Computed values

r2SCAN with half a core hole gives an O atom (neighbours Ga at 1.82 Å (which has 4 O), Zn at 1.97 Å (3 O), In at 2.09 Å (5 O); 2.41 Å from the defect) at an O vacancy (charge 0; the missing O was bonded to 1 In, 1 Ga and 1 Zn; nearest metals Zn at 1.7 Å, Ga at 1.7 Å, In at 2.5 Å, Ga at 2.6 Å and In at 2.9 Å) in amorphous InGaZnO4 (1 eV broadening applied, energy calibrant: measured ZnO peak) (remark: not checked against measurements; a learned potential made the glass; includes a lasting rearrangement of the glass) an O K-edge absorption cross section at the 1st of 2 peaks of 1.43 Mb and an O K-edge absorption cross section at the 2nd of 2 peaks of 0.49 Mb.